| Formula | Symmetry | Case | Functional | Result |
|---|---|---|---|---|
| ScAgAu | I4mm | - | HSE | lowest zone-center optical phonon frequency (negative if imaginary) 110.9 cm-1 |
| GaSnSb | P-3m1 | under uniaxial strain of -1.5% in the [1-100] direction | MACE-MPA-0 (machine-learned potential) | lowest zone-center optical phonon frequency (negative if imaginary) 11.13 cm-1 |
| α-AuO2F6 | - | under 3 GPa | HSE06+D3(BJ) | lowest zone-center optical phonon frequency (negative if imaginary) 100.4 cm-1 |
| Cs6OTe2 | P-3m1 | - | r²SCAN | lowest zone-center optical phonon frequency (negative if imaginary) 20.30 cm-1; orientationally averaged electronic relative permittivity εr,∞ 4.033; long-wavelength refractive index n∞ averaged over polarisation directions 2.008; birefringence Δn (ne − no) 0.005 |